crystal; case; method; remark; stable charge state across the a-In3GaZn2O8 band gap [e]
O vacancy in the vicinity of the a-In3GaZn2O8/a-HfO2 interface; d_int = 0.0 Å (in a-HfO2, from interface #2); TASK; "one site in one model; shallow levels aren't counted; includes a wider rearrangement of the stack; a lower structure may be missing"; 2
oxygen vacancy with incorporated hydrogen near the interface between amorphous Al2O3 and the amorphous In3GaZn2O8 beneath it; d_int = 0.4 Å (in a-In3GaZn2O8, from interface #1); r2SCAN; "one site in one model; shallow levels aren't counted; the passivant doesn't stay bonded at the defect; its depth differs with its charge"; 3